Simulation summary

Formula, Case, Method, Hirshfeld charge on the central germanium [e], Hirshfeld net atomic charge of each hydrogen atom bonded only to the central germanium atom [e], Hirshfeld charge on the germyl ligand [e]
gaseous GeH2(GeH3)⁺, "singlet, cation of: (germyl)dihydridogermanium", ωB97X-D3(BJ), 0.63, 0.01, 0.34